First-principles data

Compound & Symmetry & Case & Functional & Remark & Result \\
\hline
hydroxylated α-Al$_{2}$O$_{3}$(0001) surface with 15.3 bridging OH groups per nm² & - & band of the bend of OH bonded to two Al (the 3rd highest in wavenumber of 4 such; 2 modes per cell) at the reacting site after the step O-H* + Hf(MeCp)2Me(OMe) → O-Hf(MeCp)2(OMe)* + CH4, lateral cell size 1.4 nm² & r2SCAN+rVV10 & the product may have lower forms; less sure, as it couples to atoms that were held & contribution of the assigned motion to the band 54 % \\
carbon-doped oxide (SiCOH) with one CH3 for every three Si (amorphous Si$_{30}$C$_{10}$O$_{55}$H$_{30}$ model) & - & reaction Si-CH3 + HCl → Si-Cl + CH4 of one molecule with one Si-CH3 bond, after reaction at a single typical site (originally: bond length 1.84 Å, attacked Si with 3 O and 1 C neighbors, departing C with 3 H and 1 Si at 107°, 113° and 114° to the bond) & r2SCAN+rVV10 & the glass is a bond-switching model & distance between the attacked Si and the Cl of the molecule 2.03 Å \\
SiGe (space group F-43m) doped with 8.7×10²⁰ cm⁻³ Bi occupying 3.7% of the Si sublattice & - & atomically ordered alloy, neutral dopants on a regular lattice, r2SCAN cell of the dopant-free crystal, SOC off & LAK on r2SCAN geometries & not checked against measurements & height of the Fermi level above the conduction band bottom for rigid-band doping of the pure crystal to the same free-electron density 0.252 eV; rigid-band DOS at E$_{F}$ of the host at the same n-type carrier concentration 5.5e+21 per eV per cm³ \\
bare Ru(0001) slab & - & Hf atom (bonded to 4 F, and to Ru of the surface) of intact adsorbed HfF4, coverage 0.99 × 10¹⁴ cm⁻² & r2SCAN on r2SCAN+rVV10 geometries & - & Bader atomic charge q(Hf) in the electronic ground state 2.42 e; net Bader charge of the core-ionized hafnium atom, core-hole charge included 2.25 e; Bader electron gain ΔN of the adsorbate in response to core ionization (overestimates the transferred charge) 1.00 \\
aqueous-phase reaction of OH⁻ with GeH(OH)$_{2}$-GeH$_{3}$ (Ge cluster model) that breaks the Ge-Ge bond & - & 3 extra explicit H2O, [etchant] = 1 M, associative pathway & r2SCAN-D4/SMD//B3LYP-D4 & this method missed its lab check & Gibbs free energy of the reactant complex relative to the separated reactants at 25 °C 9.3 kJ/mol; first transition-state free energy referenced to the reactants at infinite separation (germanium–oxygen bond formation, 25 °C) 31.5 kJ/mol; G(first intermediate, adduct) − G(separated reactants) at 25 °C 23.6 kJ/mol; ΔG$_{TS2}$ (Ge-Ge breaking, T = 25 °C, relative to the free reactants) 61.9 kJ/mol; ΔG of the second intermediate vs. separated reactants (bond broken, new group bound to the center, 25 °C) 45.1 kJ/mol; ΔG(TS3, H transfer) vs. separated reactants at 25 °C 57.7 kJ/mol \\
InGaZnO$_{4}$ quenched into the amorphous state at 3 K ps⁻¹ & - & O atom (bonded to 1 In, 1 Ga and 2 Zn at 1.82 to 2.24 Å), defect-free quenched configuration #3 & r2SCAN with semicore states & such values missed their lab check; a learned potential made the glass & C_Q(¹⁷O) 2.31 MHz \\
an adlayer of SiH3 on Si-terminated tetragonal MoSi2(112) & - & 1.24 nm² cell & r2SCAN+rVV10//rev-vdW-DF2 & not checked against measurements; the surface itself rearranges & average formation energy per adsorbate at a coverage of 8.1 nm⁻², relative to gas-phase SiH$_{4}$ and H$_{2}$ -0.36 eV \\
bare C54-TiSi2(001) & - & reaction Hf(NMe2)4 → C8H23HfN4* + H* (by C-H scission; Hf(NMe2)4 = tetrakis(dimethylamido)hafnium) at a full inhibitor layer of butanal (bound by butanal → C4H7O* + H*; 3.8 per nm²), 1.57 nm² cell & rev-vdW-DF2//r2SCAN+rVV10 & not checked against measurements; a product has no bond to the surface, and might desorb; the inhibitors move aside, over an unknown barrier; the slab has a lower form & energy change of reaction from isolated reactants to adsorbed products 0.14 eV \\
polar Pca2₁ Hf$_{0.5}$Zr$_{0.5}$O$_{2}$ with cation-site fractions of 6.25% Ca and 6.25% W & - & zero stress, one Hf$_{14}$Zr$_{14}$Ca$_{2}$W$_{2}$O$_{64}$ special quasirandom structure (SQS) & r2SCAN+rVV10 & - & average AIM (Bader) charge of Ca 1.58 e; average AIM (Bader) charge of Hf 2.73 e; average AIM (Bader) charge of Zr 2.69 e; average AIM (Bader) charge of W 3.13 e; average AIM (Bader) charge of O -1.33 e \\
PH$_{3}$ adsorbed on freestanding graphene & - & associative (non-dissociative) adsorption at 0.77 nm⁻² & r2SCAN+rVV10 & - & substrate deformation energy E$_{def}$,sub 0.00 eV; molecular deformation energy on adsorption 0.00 eV; adsorbate-surface interaction energy E$_{int}$ at the adsorbed geometry -0.19 eV; change in nonlocal dispersion energy on adsorption -0.11 eV; adsorption ΔZPE 0.03 eV; highest harmonic wavenumber of the adsorbate 2396 cm-1 \\
substitutional N at the O site in a-InGaZnO with In:Ga:Zn = 3:2:1 & - & oxygen position formerly bound to gallium (1.84 Å) and indium (2.08, 2.11 Å), electron chemical potential at the CBM, atomic references ½N$_{2}$ and ½O$_{2}$ & HSE06 hybrid DFT & a learned potential made the glass; not checked against measurements, and a related check on crystals missed; a single hole may be bound too weakly; one site in one model & formation energy in charge state 0 4.61 eV \\
the gas-phase dissociative ionization e⁻ + Zr(NEtMe)2 → Zr(NEtMe) + NEtMe⁺ (rearranged) + 2 e⁻ & - & - & r2SCAN-D4//ωB97X-D3(BJ) & not checked against measurements; a ground state's spin is unsure & thermochemical threshold at 0 K 9.21 eV \\
gas-phase reaction RhCp(CO)(NCMe) → RhCp(CO) + MeCN & - & NCMe: acetonitrile & PBE0-D3(BJ) & - & interatomic distance from rhodium to the nitrogen atom of the leaving ligand in the reactant 1.976 Å; total bond order to the leaving ligand (Wiberg-Mayer analysis) 0.50; compliance-based force constant of the bond that breaks 191 N/m; Bader charge of the leaving ligand in the reactant -0.02 e; electronic dissociation energy to frozen fragments 146 kJ/mol \\
gas-phase dissociative electron attachment e⁻ + BBr3(NCMe) → BBr2(NCMe) + Br⁻ & - & NCMe: acetonitrile & B2GP-PLYP-D3(BJ)//ωB97X-D3(BJ) & not checked against measurements & thermochemical threshold at 0 K -0.27 eV \\
[Co(C$_{6}$H$_{4}$O$_{2}$)(H$_{2}$O)$_{4}$] species in an aqueous medium & - & octahedral, quartet, ligand bound by 2 phenolic O; ligand, in any protonation state: catecholate & ωB97M-V/SMD//B3LYP-D4 with no outer waters & - & partial charge on Co from IAO population analysis 1.39 e; intrinsic atomic orbital charge on the catecholate ligand -1.68 e; average IAO charge per water ligand 0.07 e; q$_{IAO}$(most positive H) 0.430 e; spin population on Co 2.77 \\
the Al vacancy on Al/Ru-terminated Os2Al3-type Ru2Al3(110) & - & ideal cut & RPBE + transition-state theory with r2SCAN vibrations & the same calculation in r2SCAN missed its lab check on pure metals' adatoms; its lowest form is Ru vacancy plus Ru on Al's site; this ideal face wouldn't be stable in equilibrium; uses lower magnetic states in which it wasn't relaxed & log10[D$_{d}$ (cm²/s)] across [-110] at T = 300 °C -13.8; log10 of the mass-transfer surface diffusivity δ$_{s}$·D$_{s}$ in cm^3/s across [-110] at 100 °C, stoichiometric composition -48.5; log10 of the mass-transfer surface diffusivity δ$_{s}$·D$_{s}$ in cm^3/s across [-110] at 300 °C, stoichiometric composition -34.5; log10 of the mass-transfer surface diffusivity δ$_{s}$·D$_{s}$ in cm^3/s across [-110] at 400 °C, stoichiometric composition -30.7 \\
α-quartz SiO2 & P3221 & Al on Si's site next to interstitial F, charge -1, spin 1/2, about C1 symmetry, nucleus: Al with 4 O at 1.70 to 1.83 Å, part of the defect, 1.83 Å from the atom with the most spin & r2SCAN on HSE06 geometries & the isotropic part lacks core polarization & a$_{iso}$(²⁷Al) -9.04 MHz; ²⁷Al anisotropic hyperfine constant b (A∥ = a + 2b) 1.68 MHz \\
reaction Rh(C2H4)2(Cp)* → Rh(cyclo[CCHCHCHCH])(C2H4)2* + H* on Rh(111) precovered with 5.1 H per nm² & - & simulation cell of 1.57 nm² in the surface plane & harmonic transition-state theory on optB88-vdW//rev-vdW-DF2 & the same calculation in rev-vdW-DF2 missed its lab check on clean surfaces' barriers; may be too fast, as any rise to the separated fragments isn't counted & log10 k$_{f}$(200 °C) in s⁻¹ 8.1; log10 k$_{f}$(300 °C) in s⁻¹ 9.0; log10 k$_{f}$(400 °C) in s⁻¹ 9.6 \\
Si(100)-(2×1) with the dangling bond of every dimer atom saturated by one H & - & Hf atom (in C3H9HfO3; bonded to 3 O, and to Si of the surface) of the adsorbed product of the step Si-H* + Hf(OMe)4 → Si-Hf(OMe)3* + MeOH, coverage 0.85 × 10¹⁴ cm⁻² & r2SCAN on r2SCAN+rVV10 geometries & the product may have lower forms; less sure, as electrons probably drifted into a level that the hole pulls down & net Bader charge of the core-ionized hafnium atom, core-hole charge included 2.21 e; Bader electron gain ΔN of the adsorbate in response to core ionization (overestimates the transferred charge) 0.58 \\
amorphous oxide with a metal composition of In:Ga:Zn = 1:4:1 & - & O atom (neighbours Ga at 1.85 Å (which has 3 O), In at 2.14 Å (5 O), In at 2.19 Å (6 O); 3.09 Å from the defect) at an O vacancy (charge +1; the missing O was bonded to 3 Ga; nearest metals Ga at 1.6 Å, Ga at 1.8 Å, Ga at 2.4 Å, Ga at 3.6 Å and Ga at 3.7 Å) & HSE06 on r2SCAN geometries & a learned potential made the glass; this form is never the stable one in HSE06 & N$_{s}$↑ − N$_{s}$↓ in the atom's PAW sphere 0.005 electrons; atomic p spin population (PAW sphere) 0.056 electrons \\
W(110) (clean surface) & - & reaction [C2H3N3]* + Mo(CO)6 → [C2H3N3]Mo(CO)5* + CO at a full inhibitor layer of 1,2,4-triazole (bound by triazole → C2H3N3*; 2.7 per nm²), 1.48 nm² supercell, gas pressure 10 Pa & transition-state theory on r2SCAN+rVV10 & not checked against measurements; with estimated vibrations & log10(r$_{net}$ / s⁻¹) per site at 150 °C, competing reactions neglected 4.2; log10(r$_{net}$ / s⁻¹) per site at 250 °C, competing reactions neglected 2.3; log10(r$_{net}$ / s⁻¹) per site at 350 °C, competing reactions neglected 2.2 \\
4H-SiC & P63mc & B on Si's site next to C on Si's site, 4H polytype, charge +1, C1 symmetry, local vibrational mode: the 3rd highest of 5 found about its light atoms, mostly of atoms other than the defect's C and B, in a phonon gap & PBEsol at r2SCAN's lattice & its lab check passed, but had no case like this; the structure may be metastable in r2SCAN; the structure changed as it relaxed; further local modes may be missing & ν$_{harm}$ 667 cm-1 \\
gaseous ReMe & - & name: methylrhenium & B2GP-PLYP-D3(BJ)//ωB97X-D3(BJ) & not checked against measurements & IE_ad 7.15 eV; EA_v 0.35 eV; AEA 0.46 eV; anion vertical electron detachment energy (VEDE) 0.65 eV \\
bare (0001)-oriented β-Si$_{3}$N$_{4}$ surface & - & surface Si atom (bonded to 3 N, and to Cl of the adsorbate; 0.1 Å below the adsorbate-free surface's top heavy atom; one of 3 alike) beside the adsorbed product of the step HfCl3* → HfCl2* + Cl* (earlier: HfCl4 dissociates at its bond to Cl), coverage 0.67 × 10¹⁴ cm⁻² & HSE06 ΔSCF on r2SCAN+rVV10 geometries & its lab check passed, but had no case like this; the surface is metastable, as it has a lower form; the product may have lower forms & Si 2p3/2 XPS peak position on a binding-energy scale zeroed at the adsorbate-free surface's vacuum level and calibrated with one measured line 107.44 eV; Si 2p3/2 core-level shift with respect to the substrate line 0.62 eV \\
the gas-phase reaction FeCp2 + HF → FeCpF + CpH & - & - & ωB97M(2)//PBE0-D3(BJ) & not checked against measurements; far from the other functionals; the products need a change of spin; the barrier from the reactants' complex may be much higher & one-step enthalpic barrier at 298 K, measured from the isolated reactants 291.7 kJ/mol \\
monoclinic Ga$_{2}$O$_{3}$ & - & defect pair of Mg substituting for Ga and H at an interstitial site, ground-state configuration in each charge state & HSEsol & not checked against measurements & lowest principal elastic dipole moment at charge 0 (positive sign: defect expands the lattice) 0.7 eV; second-largest principal component of the elastic dipole tensor for charge state 0 (positive if the defect expands the lattice) 5.3 eV; largest principal value of the elastic dipole tensor in charge state 0 (positive for lattice expansion) 7.6 eV \\
α-AlF3(01-12) at its fivefold site & - & ligand transfer F* + Hhfac → hfac* + HF, which hands hfac to a top Al atom (originally bonded to 5 F), 1.92 nm² cell & ωB97M-V//r2SCAN+rVV10 & not checked against measurements & pre-reaction adsorption energy, negative for a bound state -1.78 eV; energy of the separated products relative to the separated reactants -1.20 eV \\
Mo(N(CH$_{3}$)$_{2}$)3 on Si-terminated Mo$_{5}$Si$_{3}$(110) & - & - & r2SCAN+rVV10//rev-vdW-DF2 & the same calculation in rev-vdW-DF2 missed its lab check & formation energy taking Mo(s), CH$_{4}$(g), NH$_{3}$(g) and H$_{2}$(g) as the reference states 5.15 eV \\
MoI/Mo(321) adsorption system & - & - & rev-vdW-DF2 & some starts fell apart, so it may be short-lived & sum of net atomic Bader charges over the adsorbate -0.40 e; ΔΦ upon adsorption (1 adsorbate per 1.11 nm²) -0.09 eV; highest harmonic vibrational frequency of the adsorbate 217 cm-1 \\
interstitial Ir atom in fluorinated silicate glass (SiOF) containing 7% F & - & charge state -1, E$_{F}$ at midgap, averaged over the lowest-energy site of each cell & PBEsol on r2SCAN geometries & not checked against measurements; the glass is a bond-switching model & formation energy with μ_Ir = E(bulk Ir) 6.12 eV; E$_{sol}$ (ref. free Ir atom) -2.26 eV \\
CuAl2 & I4/mcm & C-N pair (interstitial C and interstitial N), θ phase structure, 96-site supercell & r2SCAN meta-GGA & not checked against measurements & binding energy of the lowest-energy configuration found (positive = attractive) 0.275 eV \\
water-solvated anion H$_{2}$NSO$_{3}$⁻ & - & singlet; ligand, in any protonation state: sulfamate & B3LYP-D4/C-PCM with no outer waters & - & N–H distance for the bond involving the most positive hydrogen atom 1.023 Å; zero-point energy 103.3 kJ/mol \\